monoclinic zirconia, complex formed by a Ca atom occupying a Zr lattice site and a C atom occupying an O lattice site, charge -1, spin 1/2, on the O site with 3 Zr at a mean 2.09 Å, about C1 symmetry, nucleus: Zr with 7 O at 2.05 to 2.27 Å, 3.13 Å from the atom with the most spin / DD-PBE0 on HSE06 geometries / quadrupole coupling eQVzz/h of ⁹¹Zr: -23.7 MHz / net spin on the atom (in its Voronoi cell): 0.013 electrons